DFT results

O vacancy close to the Si(111)/SiO2 interface, distance to interface 1 = 4.5 Å, in a-SiO2, Si coordination number 2; HSE06 (remark: one site in one model; one charge is only metastable; this method missed its lab check); +2/0 CTL referenced to the VBM of amorphous SiO2 2.32 eV; trap depth below the conduction band of amorphous SiO2, +2/0 transition 5.15 eV; defect level (+1/0) above E_V of silicon -1.85 eV; thermodynamic transition level (+1/0), energy below the conduction band minimum of Si 2.98 eV; +1/0 CTL referenced to the VBM of amorphous SiO2 1.70 eV; trap depth below the conduction band of amorphous SiO2, +1/0 transition 5.77 eV
B on Si's site near the interface of SiO2 on the polar faces of 4H-SiC, 1.5 Å into the 4H-SiC from interface 2, the C face, (000-1), of 4H-SiC against SiO2, at a site bonded to 4 C; HSE06 (remark: one site in one model; this method missed its lab check); 0/-1 CTL referenced to the VBM of amorphous SiO2 3.34 eV; trap depth below the conduction band of amorphous SiO2, 0/-1 transition 4.13 eV